La4Cu3Si (Pm, no. 6) by r2SCAN => net spin moment 0.00 μ_B/atom